Simulation summary

TaW₄GeB₂ (#140) by r2SCAN -> net magnetic moment μ 0.0 μ_B/atom
AgCd₂₆Se₂₆At (#216) by HSEsol -> net magnetic moment μ 0.0 μ_B/atom
CdSiAs2 (Pna21) by r2SCAN -> net magnetic moment μ 0.0 μ_B/atom
Zr₂Si₃S (#63) by r2SCAN -> net magnetic moment μ 0.0 μ_B/atom
La₆Cu₁₆InAl₆ (#225) by r2SCAN -> net magnetic moment μ 0.0 μ_B/atom
Y2WO6 (P212121) by HSE06 -> net magnetic moment μ 0.0 μ_B/atom
Li2NpGe2 (I4/mmm) by r2SCAN -> net magnetic moment μ 0.0 μ_B/atom
Tl₄In₃AlS₈ (#194) by r2SCAN+rVV10 -> net magnetic moment μ 0.0 μ_B/atom
BaGa₂Te₄ (#125) by r2SCAN+rVV10 -> net magnetic moment μ 0.0 μ_B/atom
TaPd6Al (P4/mmm) by r2SCAN -> net magnetic moment μ 0.0 μ_B/atom
Cd₂₉In₂Se₂₄S₈ (#111) by r2SCAN+rVV10 -> net magnetic moment μ 0.0 μ_B/atom
GeSeS (#14) by r2SCAN+rVV10 -> net magnetic moment μ 0.0 μ_B/atom
CsOs₈Si₆As₂ (#123) by r2SCAN -> net magnetic moment μ 0.0 μ_B/atom
FeAl₇Mo₈O₂₄ (#6) by r2SCAN+U -> net magnetic moment μ 0.0 μ_B/atom
LiWO₃ (#14) by r2SCAN+rVV10 -> net magnetic moment μ 0.0 μ_B/atom
KThPt₄ (#155) by r2SCAN -> net magnetic moment μ 0.0 μ_B/atom
Y₂V₂Si₃O₁₂ (#122) by r2SCAN+U+rVV10 (remark: the magnetic order is undecided) -> net magnetic moment μ 0.0 μ_B/atom
Si5C5H2 (Cmc21) by r2SCAN+rVV10 -> net magnetic moment μ 0.0 μ_B/atom
NaLiCa₂Mn₂V₄(PO₄)₆ (#1) by r2SCAN+U -> net magnetic moment μ 0.0 μ_B/atom
Ca₃Sc₈ThO₁₆ (#31) by r2SCAN -> net magnetic moment μ 0.0 μ_B/atom
NbMoSi (#189) by r2SCAN -> net magnetic moment μ 0.0 μ_B/atom
RbMoO(PO₄)Cl (#129) by r2SCAN+U -> net magnetic moment μ 0.0 μ_B/atom
CsCo24Ge26 (C2) by r2SCAN (remark: the magnetic order is undecided) -> net magnetic moment μ 0.1 μ_B/atom
K₂In₃Sn₂B₄N₄ (#187) by r2SCAN -> net magnetic moment μ 0.0 μ_B/atom